Q: What does r2SCAN+rVV10 give for monolayer NbOI2 in the NbOI2-type structure (at +4% strain along the halogen-bridged axis with the other axis held, uniform polarization reversal at fixed lattice, s is the path length over all atoms) (remark: not checked against measurements)?
A: The energy relative to the start at s = 0.04 Å is 2.3 meV per 8-atom cell, the energy relative to the start at s = 0.07 Å is 6.9 meV per 8-atom cell, the energy relative to the start at s = 0.11 Å is 9.8 meV per 8-atom cell, the energy relative to the start at s = 0.16 Å is 5.3 meV per 8-atom cell and the energy relative to the start at s = 0.2 Å is 3.1 meV per 8-atom cell.